OFR2 run on KMgSbBr2Cl4 (C2) (remark: doubtful) finished: average electron effective mass = 1.08 m₀
DFT-LDA run on Cs4HF2Br (Pmmm) finished: average electron effective mass = 0.51 m₀
r2SCAN+rVV10 run on SiSb2Te4 (R-3m), sheet, 1 layer finished: average electron effective mass = 0.11 m₀
DFT-LDA run on Lu2SiGeO7 (Cm) finished: average electron effective mass = 0.43 m₀